A (100) film of ZrRh2 (about 11 Å thick, with As for the outermost Rh) was studied in hybrid DFT (HSE06), where its vacuum work function equals 4.03 eV.

Within DFT-PBEsol, Sc2PdAu in P4/mmm is found to have a ⟨v$_F$⟩ of 5.167 10⁵ m/s, a single-crystal elastic constant C11 of 120.8 GPa, a single-crystal elastic constant C12 of 128.4 GPa, a single-crystal elastic constant C13 of 111.3 GPa, a single-crystal elastic constant C33 of 140.3 GPa and a single-crystal elastic constant C44 of 44.13 GPa.